First-principles data

compound & symmetry & system & method & remark & result & experiment \\
\hline
CoPt & P4/nmm & (001) surface, 21.7 Å film & GGA-PBEsol & - & E$_{vac}$ − E$_{F}$ 5.61 eV & - \\
Mn$_{2}$Pd$_{3}$ & I4/mmm & Pt replacing Pd (next to 5 Mn and 9 Pd), dopant: Pt, 16.7% & GGA-PBEsol & not the ground state & cell spin magnetic moment 17.71 Bohr magnetons; maximum local spin moment 3.891 Bohr magnetons & - \\
gamma-Ag2WO4 & Fd-3m & - & SCAN+rVV10 & - & cell volume per atom 14.3 Å3/atom & - \\
Ti$_{4}$IrRh(101) surface & P4/mmm & d$_{slab}$ = 11.6 Å & r2SCAN+SOC & doubtful: it includes the strain energy of another functional's geometry & surface energy per unit area 2.52 J/m² & - \\
Zr$_{5}$BSn$_{3}$ & P6$_{3}$/mcm & In replacing Sn, 1 out of 12 & PET-OMAD-S (machine-learned potential) & - & energy of substitution 0.85 eV & - \\
A15 Ti$_{3}$Au & - & Pd replacing Au, 1 out of 16 & GGA-PBEsol & - & N(E) within ~0.4 eV of E$_{F}$ 1.056 states/eV per atom & - \\
zircon-type scandium orthoarsenate & - & neutral As monovacancy, 36-atom simulation cell & GGA-PBEsol & - & cell spin magnetic moment 1 Bohr magnetons; maximum local spin moment 0.369 Bohr magnetons & - \\
InAl$_{4}$N$_{2}$P$_{3}$ & R3m & - & GGA-PBEsol & - & cell volume per atom 17.2 Å3/atom & - \\
YLuNBi & P4/nmm & - & GGA-PBEsol & - & cell volume per atom 22.1 Å3/atom & - \\
La2Cu2GeSn & P-6m2 & - & GGA-PBEsol & - & N(E) within ~0.4 eV of E$_{F}$ 0.505 states/eV per atom & - \\
Sc$_{4}$IrAu$_{2}$In & C2/m & - & r2SCAN meta-GGA & - & cell volume per atom 19.4 Å3/atom & - \\
In$_{4}$GaP$_{5}$(100) surface & I$\bar{4}$ & d$_{slab}$ = 18.3 Å & HSE03 & - & computed band gap 1.54 eV & bulk Ga0.2In0.8P (alloy, F-43m): band gap 1.54 eV (single crystal, 300 K, direct, absorption) \\